First-principles data

## CrV3Se8 (space group R-3m), sheet, thickness 1 layer
r²SCAN+rVV10 results
ΔEf: -0.7 eV/atom

## AlMoTaTi (space group P4mm)
PET-MAD-S 1.6 (machine-learned potential) results
C44: 70.17 GPa
VRH Poisson's ratio: 0.304
isotropic aggregate VP: 5.234 km/s
transverse sound velocity vt of the polycrystalline aggregate: 2.777 km/s
θD from elastic constants: 363.9 K

## ordered SnS0.75Se1.25 (space group P3m1), I dopant on a Se site (I_{Se}) (site 2 of 5), sublattice concentration 1/15
HSE06+D3(BJ) results
remark: doubtful
calculated largest spacing between adjacent energy levels near the Fermi level: 1.208 eV

## FeCo2Ni2 (space group R-3m), (10-11) surface, 4.2 Å film
r²SCAN results
net magnetization: 1.6 μB/atom